Ti(NH)Br2* dissociation to TiNBr2* + H* on the TiN(100) surface exposing both N and Ti by RPBE//rev-vdW-DF2 => activation barrier relative to the adsorbed reactant 1.31 eV